Computed values

DFT-r2SCAN run on cubic dibismuth tetroxide finished: √⟨v_F²⟩ = 3.04 10⁵ m/s, plasma energy along the a direction = 3.49 eV, plasma frequency for light polarized along b = 3.49 eV, intraband plasma frequency for c-axis polarisation = 3.49 eV